{"compound": "GaN(0001̄) with a RhPb overlayer", "method": "r²SCAN with HSE06 band edges", "remark": "this method failed its lab check", "Φ_Bn [eV]": 2.63, "Φ_Bp [eV]": 0.52}
{"compound": "CaZrO₃/SrHfO₃ heterostructure on Sr₀.₅Ca₀.₅Zr₀.₇₅Sn₀.₂₅O₃(001)", "method": "a dielectric-dependent hybrid + SOC", "valence band offset of CaZrO₃ with respect to SrHfO₃ [eV]": 0.022, "theoretical band gap of CaZrO₃ [eV]": 6.104, "theoretical band gap of SrHfO₃ [eV]": 6.389}
{"compound": "SiGe(001) with a La₂Ni₃ overlayer", "method": "r²SCAN with HSE06 band edges", "remark": "this method failed its lab check", "Φ_Bn [eV]": 0.46, "Φ_Bp [eV]": 0.58}
{"compound": "BaMgF₄(010)/SnO₂(100) junction", "method": "r²SCAN+rVV10", "ideal work of separation [J m-2]": 0.39, "shortest interatomic distance across the interface [Å]": 2.26, "interface dipole Δ [eV]": -0.79}
{"compound": "HfW₂(100) contact to Sb₂Se₃(100)", "method": "r²SCAN+rVV10 with HSE06 band edges", "remark": "this method failed a lab check: a barrier's change between two metals on one substrate", "Φ_Bn [eV]": 0.63, "Φ_Bp [eV]": 0.71}
{"compound": "ZrRu(100)/TiS₃(001) junction", "method": "r²SCAN+rVV10", "remark": "this method failed a lab check: work of separation", "ideal work of separation [J m-2]": 4.77}
{"compound": "InAs(001) with a Rh₂P overlayer", "method": "r²SCAN", "specific interfacial energy [J m-2]": 1.15}
{"compound": "Pt(001) on Bi2O3(010) (bismite structure)", "method": "r²SCAN+rVV10", "interface spacing [Å]": 1.62}
{"compound": "HfTe₂/monolayer MoSe₂ junction", "method": "r²SCAN+rVV10 with HSE06 band edges", "remark": "this method failed a lab check: a barrier's change between two contacts, against spectra", "Φ_Bn [eV]": 1.043, "Φ_Bp [eV]": 0.762}
{"compound": "AlGaAs₂(112) [zincblende (110)] on a WS₂(0001) substrate", "method": "r²SCAN+rVV10 with HSE06 band edges", "valence band offset of AlGaAs₂ with respect to WS₂ [eV]": 0.03, "conduction band offset of AlGaAs₂ with respect to WS₂ [eV]": 0.27}
{"compound": "SrAg₅(101̄0)/GeS(100) junction", "method": "r²SCAN+rVV10", "remark": "this method failed a lab check: work of separation", "ideal work of separation [J m-2]": 0.93}
{"compound": "GaP(110) on an YScO₃(100) substrate", "method": "r²SCAN+rVV10 with HSE06 band edges", "valence band offset of GaP with respect to YScO₃ [eV]": 2.67, "conduction band offset of GaP with respect to YScO₃ [eV]": -1.42}